Simulation summary

GaAs, manganese atom occupying a gallium lattice site, charge -1, spin 5/2, about Td symmetry, nucleus: As with 3 Ga at 2.42 Å and 1 Mn at 2.51 Å, 2.51 Å from the atom with the most spin, mean of 4 alike; DFT-HSE06 (remark: the isotropic part lacks core polarization; in a test radical the isotropic part was over 25% off the all-electron value); principal ⁷⁵As hyperfine value (smallest in size): 0.55 MHz; principal ⁷⁵As hyperfine value (middle in size): 3.85 MHz; principal ⁷⁵As hyperfine value (largest in size): 3.85 MHz